Simulation summary

Within MACE-MPA-0 (machine-learned potential), Ru3ZrN4 (space group Cmmm) (pressure: 12 GPa) is found to have an atomic volume of 10.1 Å^3/atom.

Within MACE-MPA-0 (machine-learned potential), InCuIrTi (space group F-43m) ((111) in-plane biaxial strain of +1.6%, no out-of-plane cell relaxation) is found to have an E(ε) − E(0) of 8.235 meV/atom and an average in-plane stress (σxx + σyy)/2 (tensile > 0) of 4.977 GPa.